Calculated properties

Crystal & System & Functional & Remark & Shortest Ti–O bond length for 6-coordinate Ti [Å] & max. Ti-O distance (Ti CN = 6) [Å] & Ti–Br distance, CN(Ti) = 6 [Å] \\
\hline
an NbOI2-type monolayer of TiOBr2 & relaxed from a polar start & r2SCAN+rVV10 & not checked against measurements & 1.69 & 2.06 & 2.58 \\